[r2SCAN] Rb₂Al₂PbSn (P4mm), on the lattice of Rb2In2PbSn: refractive index at 589 nm = 2.300, refractive index at 193 nm = 0.317, extinction coefficient k at 193 nm = 1.480